## Co (0001), bare, reaction Mo(NtBu)2(NMe2)2 → Mo(NtBu)(NMe2)2* + NtBu* (Mo(NtBu)2(NMe2)2 = bis(tert-butylimido)bis(dimethylamido)molybdenum), surface cell area 1.47 nm²
r2SCAN+rVV10 results
Mo–N separation at the saddle point for the bond that breaks: 2.73 Å
minimum possible magnitude of the transition state's imaginary frequency: 97 1/cm
zero-point correction to the TS energy referenced to the separated reactants: -0.02 eV